Calculated properties

When magnesium germanium arsenide (MgGeAs2) (space group I-42d, no. 122) is calculated with r2SCAN, the (s11 + s12) at T = 0 K is 13.9 1/TPa, the compliance coefficient S13 (0 K) is -9.01 1/TPa and the compliance coefficient S33 (0 K) is 25.4 1/TPa.